Simulation summary

Q: What does rMS-RPBEl give for Sn<sub>3</sub>PbSe<sub>2</sub>Te<sub>2</sub> in Fmm2, No. 42?
A: The Pb<sub>2</sub>SeTe–Sn<sub>2</sub>SeTe mixing energy (Pmm2 endmembers as reference) is 5.137 meV atom⁻¹.